First-principles data

compound; system; method; remark; Ru 3d5/2 binding energy (referenced to the Fermi level, calibrated to one measured line) [eV]; ΔEB(Ru 3d5/2) relative to the substrate line [eV]; initial-state component of the Ru 3d5/2 binding energy shift with respect to the substrate line [eV]; screening component of the substrate-referenced ruthenium 3d5/2 binding-energy shift [eV]
bare Ru(0001) surface; "surface Ru atom (bonded to H and 9 Ru; level with the adsorbate-free surface's top heavy atom; one of 6 alike) beside reacted PH3 (split into P (on Ru) and 3 × H (on Ru)), coverage = 0.99/nm2"; r2SCAN ΔSCF on r2SCAN+rVV10 geometries; "its lab check passed, but had no case like this; other products may be lower"; 279.70; -0.29; -0.23; -0.06